With GFN1-xTB (tight binding), we obtain for SnSi2Ge3 [#156] (+1% uniaxial strain along [0001]) an energy relative to the unstrained cell of 0.828 meV/atom and a uniaxial stress, positive in tension of 1.072 GPa.
With PBEsol, we obtain for NaCl-type LiI (-2% biaxial strain in the (001) plane) an energy relative to the unstrained cell of 3.559 meV/atom and a mean in-plane stress, positive in tension of -1.108 GPa.
Calculations on L12 NiFe3 (-0.5% uniaxial strain along [001]) with MACE-MPA-0 (machine-learned potential) yield an energy relative to the unstrained cell of 0.044 meV/atom and a uniaxial stress, positive in tension of -0.237 GPa.
With PET-OMAD-S (machine-learned potential), we obtain for Zr2HfBa3O9 [#65] (-0.5% biaxial strain in the (001) plane) an energy relative to the unstrained cell of 0.816 meV/atom and a mean in-plane stress, positive in tension of -1.808 GPa.
Calculations on Co2Fe2N [#123] (-2.4% biaxial strain in the (001) plane) with PET-OMat-S (machine-learned potential) yield an energy relative to the unstrained cell of 13.48 meV/atom and a mean in-plane stress, positive in tension of -8.557 GPa.
With PW91, we obtain for PtPdGeSi [#6] (-4.5% biaxial strain in the (100) plane) (remark: doubtful: it includes the strain energy of another functional's geometry) an energy relative to the unstrained cell of 47.55 meV/atom.
Calculations on ordered Rb3Ga0.5Al0.5O3 [#8] (-3.6% biaxial strain in the (001) plane, other dimensions held) with PBE yield an energy relative to the unstrained cell of 14.70 meV/atom and a mean in-plane stress, positive in tension of -3.254 GPa.
Calculations on NiCo2RuSi8 [#12] (-1% biaxial strain in the (010) plane) with revPBE yield an energy relative to the unstrained cell of 1.740 meV/atom and a mean in-plane stress, positive in tension of -2.336 GPa.
Calculations on sphalerite (ZnS) (+1% uniaxial strain along [110]) with r²SCAN+D3(BJ) yield an energy relative to the unstrained cell of 0.483 meV/atom and a uniaxial stress, positive in tension of 0.986 GPa.
With vdW-DF-cx, we obtain for InP (+2.4% biaxial strain in the (110) plane, other dimensions held) an energy relative to the unstrained cell of 13.29 meV/atom and a mean in-plane stress, positive in tension of 3.216 GPa.
With MACE-MPA-0 (machine-learned potential), we obtain for Ta2Mo2Co11Ni [Amm2] (-2.25% biaxial strain in the (001) plane, other dimensions held) an energy relative to the unstrained cell of 21.83 meV/atom and a mean in-plane stress, positive in tension of -13.94 GPa.
Calculations on ordered HgS0.5Se0.5 [#156] (-3.6% biaxial strain in the (0001) plane, other dimensions held) with PET-MAD-S 1.6 (machine-learned potential) yield an energy relative to the unstrained cell of 26.75 meV/atom and a mean in-plane stress, positive in tension of -4.571 GPa.